DFT results

reaction MoCp(CO)2(NO)* → MoCp(CO)(NO)* + CO* on Mo(111) | harmonic transition-state theory on optB88-vdW//rev-vdW-DF2 (remark: the same calculation in rev-vdW-DF2 missed its lab check on barriers; it probably has a faster way to split) | log10 of the forward rate constant in s⁻¹ (200 °C) 12.0 | log10 of the forward rate constant in s⁻¹ (300 °C) 12.3 | log10 of the forward rate constant in s⁻¹ (400 °C) 12.4 | log10 of the backward rate constant in s⁻¹ (300 °C, per site at unit coverages) 9.8 | log10 of the reaction probability per collision from the gas (300 °C) 0.0
the reaction AlH(hfac)* → Al(hfac)* + H* on Ir(111), hfac: hexafluoroacetylacetonate | harmonic transition-state theory on RPBE//rev-vdW-DF2 (remark: a bond is so stretched that an adsorbate may be little more than its pieces; the barrier may be far too high, as the path may not begin at the reactant's lowest pose) | log10 of the forward rate constant in s⁻¹ (200 °C) 4.9 | log10 of the forward rate constant in s⁻¹ (300 °C) 6.2 | log10 of the forward rate constant in s⁻¹ (400 °C) 7.1
elementary step N₂H₄* + O* → NH₂NH* + OH* on Ru(101̄5) | harmonic transition-state theory on r2SCAN+rVV10//rev-vdW-DF2 (remark: the same calculation in rev-vdW-DF2 missed its lab check on barriers; the barrier may be too low, as DFT didn't follow the whole path) | log10 of the forward rate constant in s⁻¹ (200 °C, per site at unit coverages) 5.5 | log10 of the forward rate constant in s⁻¹ (300 °C, per site at unit coverages) 6.7 | log10 of the forward rate constant in s⁻¹ (400 °C, per site at unit coverages) 7.5 | log10 of the backward rate constant in s⁻¹ (300 °C, per site at unit coverages) 5.1
SiBr₂I₂_ads → SiBr₂I_ads + I_ads on silicon-terminated tetragonal MoSi₂(112) | harmonic transition-state theory on RPBE//rev-vdW-DF2 (remark: an adsorbate has partly split) | log10 of the forward rate constant in s⁻¹ (200 °C) 9.8 | log10 of the forward rate constant in s⁻¹ (300 °C) 10.3 | log10 of the forward rate constant in s⁻¹ (400 °C) 10.6
the reaction cyclo[CCH(O)CHCHCHCH2]* → cyclo[CCH(O)CHCHCHCH]* + H* on Rh(211) | harmonic transition-state theory on optB88-vdW//rev-vdW-DF2 (remark: the same calculation in rev-vdW-DF2 missed its lab check on barriers) | log10 of the forward rate constant in s⁻¹ (200 °C) 6.4 | log10 of the forward rate constant in s⁻¹ (300 °C) 7.6 | log10 of the forward rate constant in s⁻¹ (400 °C) 8.5 | log10 of the backward rate constant in s⁻¹ (300 °C, per site at unit coverages) 4.1
Langmuir–Hinshelwood step NH* + O* → OH* + N* on Si-terminated tetragonal WSi₂(112) | harmonic transition-state theory on optB88-vdW//rev-vdW-DF2 (remark: the same calculation in rev-vdW-DF2 missed its lab check on barriers; the surface itself rearranges) | log10 of the forward rate constant in s⁻¹ (200 °C, per site at unit coverages) 6.5 | log10 of the forward rate constant in s⁻¹ (300 °C, per site at unit coverages) 7.7 | log10 of the forward rate constant in s⁻¹ (400 °C, per site at unit coverages) 8.5
elementary step *SiCl₂N(C(CH₃)(NCH(CH₃)₂))(CH(CH₃)₂) → *SiClN(C(CH₃)(NCH(CH₃)₂))(CH(CH₃)₂) + *Cl on the Co/Si termination of CoSi₂(110) | harmonic transition-state theory on rev-vdW-DF2 (remark: this method missed its lab check on barriers; the saddle has no imaginary mode on a rigid slab) | log10 of the forward rate constant in s⁻¹ (200 °C) 10.2 | log10 of the forward rate constant in s⁻¹ (300 °C) 10.7 | log10 of the forward rate constant in s⁻¹ (400 °C) 11.1 | log10 of the backward rate constant in s⁻¹ (300 °C, per site at unit coverages) 8.1
surface reaction CH₂CNH_ads → CH₂CN_ads + H_ads on NiSi(111), Ni/Si termination | harmonic transition-state theory on optB88-vdW//rev-vdW-DF2 (remark: the same calculation in rev-vdW-DF2 missed its lab check on barriers; the surface itself rearranges) | log10 of the forward rate constant in s⁻¹ (200 °C) -0.5 | log10 of the forward rate constant in s⁻¹ (300 °C) 2.0 | log10 of the forward rate constant in s⁻¹ (400 °C) 3.6 | log10 of the backward rate constant in s⁻¹ (300 °C, per site at unit coverages) -1.4 | log10 of the reaction probability per collision from the gas (300 °C) 0.0